First-principles data

Formula	Symmetry	Functional	Result
CuHgPtO4	Imma, no. 74	r2SCAN+U	number of 3d electrons per copper atom in filled states 9.2; normalized first moment of the occupied Cu 3d projected density of states about the VBM -3.63 eV; number of 5d electrons per mercury atom in filled states 9.9; normalized first moment of the occupied Hg 5d projected density of states about the VBM -5.77 eV; number of 5d electrons per platinum atom in filled states 7.6; normalized first moment of the occupied Pt 5d projected density of states about the VBM -3.74 eV
LaZn3Si2	C2/m, no. 12	r²SCAN	number of 3p electrons per silicon atom in filled states 3.6; DOS-weighted average of E − E_F over occupied Si 3p states -3.77 eV
Au2HfIn	P4/mmm, no. 123	r²SCAN	number of 5d electrons per gold atom in filled states 9.6; DOS-weighted average of E − E_F over occupied Au 5d states -5.30 eV; number of 5d electrons per hafnium atom in filled states 3.1; DOS-weighted average of E − E_F over occupied Hf 5d states -2.89 eV; number of 5s electrons per indium atom in filled states 1.2; DOS-weighted average of E − E_F over occupied In 5s states -5.91 eV
NaCa2EuF8	I4/mmm, no. 139	r²SCAN	number of 5d electrons per europium atom in filled states 0.9; normalized first moment of the occupied Eu 5d projected density of states about the VBM -3.45 eV; number of 4f electrons per europium atom in filled states 6.1; normalized first moment of the occupied Eu 4f projected density of states about the VBM -0.53 eV; number of 2p electrons per fluorine atom in filled states 5.7; normalized first moment of the occupied F 2p projected density of states about the VBM -2.60 eV